DFT results

[r2SCAN+D3(BJ)] C4H4GaI3N2 in P-1 (remark: doubtful): orientationally averaged effective hole mass (harmonic average) = 2.155 m_e
[HSE06] Pb3SnS2Se2 in Pmm2, uniaxial [100] strain of +1.5%: theoretical Eg = 0.40 eV
[r²SCAN] Y6RuO12 in R-3: ΔHf = -3.34 eV atom⁻¹
[GGA-PBEsol] Cr3NbZr2N6 in P3m1: ΔHf = -1.09 eV atom⁻¹
[PBEsol+D3(BJ)] In3GaTeSe3 in R3m, -1.6% uniaxial strain along [11-20] (remark: doubtful: the gap is so narrow that the bands may be crossed or inverted): theoretical Eg = 0.12 eV
[HSE12] RbMoO3Cl in P21/m: theoretical minimum vertical band gap = 1.649 eV
[PBEsol+SOC] W2Fe3Si in P63/mmc, ferromagnetic alignment: magnetic moment per atom = 0.72 Bohr magnetons per atom
[rev-vdW-DF2] BiAs7O12 in P1 (remark: doubtful): orientationally averaged effective hole mass (harmonic average) = 2.314 m_e